1. monolayer CH stacked on monolayer PtSeTe: r2SCAN+rVV10 binding energy 13.4 meV/Å², spacing 3.02 Å, interface dipole -0.120 eV
2. monolayer PtSSe stacked on monolayer PtTe<sub>2</sub>: r2SCAN+rVV10 binding energy 14.6 meV/Å², spacing 3.59 Å, interface dipole 0.0548 eV
3. monolayer MgBr<sub>2</sub> stacked on monolayer WS<sub>2</sub>: r2SCAN+rVV10 binding energy 12.5 meV/Å², spacing 3.57 Å, interface dipole -0.0559 eV
4. monolayer MoTe<sub>2</sub> stacked on monolayer BiTeCl: r2SCAN+rVV10 (remark: unreliable, as it has next to no gap) binding energy 12.1 meV/Å², spacing 3.53 Å, interface dipole -0.0643 eV
5. monolayer In2Se3-oct stacked on monolayer MoTe<sub>2</sub>: r2SCAN+rVV10 (remark: unreliable, as it has next to no gap) binding energy 15.8 meV/Å², spacing 3.65 Å, interface dipole 0.562 eV
6. monolayer Mg(OH)<sub>2</sub> stacked on monolayer PtSe<sub>2</sub>: r2SCAN+rVV10 binding energy 13.4 meV/Å², spacing 2.37 Å, interface dipole -0.311 eV
7. monolayer W<sub>0.75</sub>Mo<sub>0.25</sub>S<sub>2</sub> stacked on monolayer PtSe<sub>2</sub>: r2SCAN+rVV10 binding energy 15.9 meV/Å², spacing 3.43 Å, interface dipole 0.0223 eV
8. PtSSe on Mo0.75W0.25Se2: r2SCAN+rVV10 binding energy 16.0 meV/Å², spacing 3.53 Å, interface dipole 0.0336 eV
9. monolayer ZrSSe stacked on monolayer WSSe: r2SCAN+rVV10 binding energy 15.8 meV/Å², spacing 3.51 Å, interface dipole 0.112 eV
10. monolayer CH stacked on monolayer W<sub>0.75</sub>Mo<sub>0.25</sub>Se<sub>2</sub>: r2SCAN+rVV10 binding energy 15.1 meV/Å², spacing 2.84 Å, interface dipole -0.0760 eV
11. monolayer YOBr stacked on monolayer HfS<sub>3</sub>: r2SCAN+rVV10 binding energy 13.2 meV/Å², spacing 3.47 Å, interface dipole -0.0320 eV
12. monolayer WSi<sub>2</sub>N<sub>4</sub> stacked on monolayer CdPSe<sub>3</sub>: r2SCAN+rVV10 binding energy 15.8 meV/Å², spacing 3.40 Å, interface dipole -0.102 eV
13. monolayer ZrSeS stacked on monolayer GeBi<sub>2</sub>Te<sub>4</sub>: r2SCAN+rVV10 binding energy 14.0 meV/Å², spacing 3.41 Å, interface dipole 0.188 eV
14. monolayer phosphorene stacked on monolayer Bi<sub>2</sub>Te<sub>2</sub>S: r2SCAN+rVV10 binding energy 16.6 meV/Å², spacing 3.52 Å, interface dipole 0.0526 eV
15. monolayer PtTeS stacked on monolayer MoS<sub>2</sub>: r2SCAN+rVV10 binding energy 16.2 meV/Å², spacing 3.38 Å, interface dipole 0.0879 eV
16. monolayer MgCl<sub>2</sub> stacked on monolayer phosphorene: r2SCAN+rVV10 binding energy 11.9 meV/Å², spacing 3.48 Å, interface dipole -0.132 eV
17. monolayer PtSe<sub>2</sub> stacked on monolayer PtSSe: r2SCAN+rVV10 binding energy 14.9 meV/Å², spacing 3.44 Å, interface dipole 0.0170 eV
18. monolayer PtTe<sub>2</sub> stacked on monolayer WTeSe: r2SCAN+rVV10 binding energy 16.0 meV/Å², spacing 3.60 Å, interface dipole -0.0341 eV
19. monolayer MoSe<sub>2</sub> stacked on monolayer HfS<sub>3</sub>: r2SCAN+rVV10 binding energy 17.6 meV/Å², spacing 3.44 Å, interface dipole 0.0273 eV
20. monolayer WTe<sub>2</sub> stacked on monolayer MoS<sub>2</sub>: r2SCAN+rVV10 binding energy 17.7 meV/Å², spacing 3.64 Å, interface dipole -0.116 eV
21. ZnPS3 on MoSeTe: r2SCAN+rVV10 binding energy 15.3 meV/Å², spacing 3.73 Å, interface dipole -0.0556 eV
22. InOBr on HfS2: r2SCAN+rVV10 binding energy 11.1 meV/Å², spacing 3.36 Å, interface dipole -0.0472 eV
23. MgBr2 on MoSi2N4: r2SCAN+rVV10 binding energy 14.0 meV/Å², spacing 3.41 Å, interface dipole 0.00589 eV
24. monolayer CdI<sub>2</sub> stacked on monolayer WSi<sub>2</sub>N<sub>4</sub>: r2SCAN+rVV10 binding energy 13.7 meV/Å², spacing 3.55 Å, interface dipole 0.0623 eV